{"compound": "Nb5RuSiGe", "space_group": "P-4m2", "system": "2 + 2 superlattice", "method": "MS-B86bl", "remark": "doubtful: it includes the strain energy of another functional's geometry", "E_f [eV per atom]": -0.45}
{"compound": "S2Ta", "system": "nanosheet", "method": "r²SCAN+D3(BJ)", "E_vac − EF [eV]": 6.05}